Calculated properties

Q: What does hybrid DFT (HSE06) give for Sr2Pd [I4/mmm]?
A: The stiffness matrix element C44 is 8.99 GPa, the Poisson's ratio ν_H in the Hill approximation is 0.272, the polycrystalline P-wave velocity is 2.974 km s⁻¹, the transverse acoustic velocity v_T in polycrystalline form is 1.665 km s⁻¹ and the θ_D^el is 167.7 K.

Task: estimate the PET-OMat-S (machine-learned potential) result for trigonal Pb2ZnSSe2 [P-3m1, trigonal].
Answer: stiffness matrix element C44 21.38 GPa, Poisson's ratio ν_H in the Hill approximation 0.396, polycrystalline P-wave velocity 3.044 km s⁻¹, transverse acoustic velocity v_T in polycrystalline form 1.262 km s⁻¹ and θ_D^el 145.0 K

Q: What does PET-MAD-S 1.6 (machine-learned potential) give for hexagonal Au2Cu3In [P-62m, hexagonal]?
A: The stiffness matrix element C44 is 42.17 GPa, the Poisson's ratio ν_H in the Hill approximation is 0.384, the polycrystalline P-wave velocity is 3.554 km s⁻¹, the transverse acoustic velocity v_T in polycrystalline form is 1.542 km s⁻¹ and the θ_D^el is 208.6 K.

Q: What does hybrid DFT (HSE06) give for hexagonal Rh3Al5 [P-6m2, hexagonal]?
A: The stiffness matrix element C44 is 13.64 GPa, the Poisson's ratio ν_H in the Hill approximation is 0.395, the polycrystalline P-wave velocity is 5.196 km s⁻¹, the transverse acoustic velocity v_T in polycrystalline form is 2.163 km s⁻¹ and the θ_D^el is 297.7 K.

Task: estimate the PET-OMAD-S (machine-learned potential) result for tetragonal TiMoN [P4/nmm, tetragonal].
Answer: stiffness matrix element C44 129.4 GPa, Poisson's ratio ν_H in the Hill approximation 0.272, polycrystalline P-wave velocity 7.601 km s⁻¹, transverse acoustic velocity v_T in polycrystalline form 4.256 km s⁻¹ and θ_D^el 624.4 K

Task: estimate the PET-OMAD-S (machine-learned potential) result for rhombohedral HgAl2Se2 [R-3m, rhombohedral] (remark: doubtful: it relaxed to a cell whose proportions differ from the given one's by over 8%).
Answer: stiffness matrix element C44 4.90 GPa and Poisson's ratio ν_H in the Hill approximation 0.279

Q: What does SevenNet-l3i5 (machine-learned potential) give for rhombohedral Fe7Pd [R-3m, rhombohedral]?
A: The stiffness matrix element C44 is 48.60 GPa, the Poisson's ratio ν_H in the Hill approximation is 0.390, the polycrystalline P-wave velocity is 6.047 km s⁻¹, the transverse acoustic velocity v_T in polycrystalline form is 2.565 km s⁻¹ and the θ_D^el is 373.0 K.

Q: What does DFT-LDA give for MgScYAl [F-43m]?
A: The stiffness matrix element C44 is 71.01 GPa, the Poisson's ratio ν_H in the Hill approximation is 0.242, the polycrystalline P-wave velocity is 5.825 km s⁻¹, the transverse acoustic velocity v_T in polycrystalline form is 3.400 km s⁻¹ and the θ_D^el is 404.5 K.